Computed values

r2SCAN run on LiCa6NiGe2O12 (space group R32, rhombohedral) finished: largest atomic moment = 1.89 μB, magnetisation = 0.00 T, lead of parallel spins over the best other order = -1.2 meV per magnetic atom